Calculated properties

Calculations on the complex between the products Ir(NH2NH)(CO)3 and CH3CHCH2 of the gas-phase Ir(CH2CHCH2)(CO)3 + N2H4 protolysis (spin singlet) with PW6B95-D3(BJ)//ωB97X-D3(BJ) (remark: not checked against measurements) yield a H − H(separated reactants) at 298 K of 5.1 kJ mol⁻¹.